HSE06@PBE predicts that the (010) surface of GeSi3 (space group Imm2) (6.4 Å film, hydrogen-capped) has an electron affinity of 3.26 eV. PBEsol gives the (11-20) surface of CuPt-ordered In2AsSb (space group R3m) (6.7 Å film) an electron affinity of 4.55 eV. LDA predicts that a sheet of Sn2SeS3 (space group P-3m1) (3 layers) has an electron affinity of 5.56 eV. r2SCAN gives a (11$\bar{2}$0)-oriented wurtzite InN surface (space group P6$_3$mc) (d$_{slab}$ = 9.0 Å) an electron affinity of 4.87 eV. When InN (P63mc) is measured, the electron affinity is 5.8 eV (approximate). LDA gives a free-standing 2D crystal of monoclinic ZrSnS$_4$ (space group P2/m) (2L) an electron affinity of 6.70 eV. PBEsol predicts that a (10$\bar{1}$0)-oriented wurtzite MgTe surface (d$_{slab}$ = 12.0 Å) has an electron affinity of 3.63 eV. HSE06@PBE predicts that a (010)-oriented monoclinic ordered Ga$_{0.4}$Al$_{0.6}$P surface (space group Cm) (d$_{slab}$ = 3.9 Å) has an electron affinity of 3.45 eV. PBE predicts that the (010) surface of In3AsSb2 (space group Imm2) (6.8 Å film) has an electron affinity of 4.29 eV. PBE gives a (100)-oriented orthorhombic ordered In$_{0.5}$Ga$_{0.5}$S surface (space group Pmn2$_1$) (d$_{slab}$ = 7.6 Å) an electron affinity of 4.50 eV. PBE+D3(BJ) predicts that a sheet of BiSbSeTe2 (space group C2/m) (1 layer) has an electron affinity of 4.33 eV. LDA predicts that a (001)-oriented columbite TiO$_2$ surface (d$_{slab}$ = 12.2 Å) has an electron affinity of 4.73 eV. In the lab, TiO2 (phase not stated) shows an electron affinity of 3.9 eV. PBEsol predicts that a free-standing 2D crystal of B$_6$P$_5$N has an electron affinity of 3.98 eV. r2SCAN gives the (11-20) surface of InGaZnO4 (space group R3m) (6.7 Å film) an electron affinity of 4.40 eV. r2SCAN+D3(BJ) predicts that a (11$\bar{2}$0)-oriented trigonal Al$_3$PAs$_2$ surface (space group P3m1) (d$_{slab}$ = 7.9 Å) has an electron affinity of 4.18 eV. HSE06@PBE gives a (11$\bar{2}$0)-oriented trigonal ordered Mg$_{0.5}$Zn$_{0.5}$Te surface (space group P3m1) (d$_{slab}$ = 4.5 Å) an electron affinity of 2.82 eV. PBE gives a (110)-oriented zincblende Si$_{0.5}$Ge$_{0.5}$ surface (slab thickness 7.8 Å, H-passivated) an electron affinity of 3.35 eV.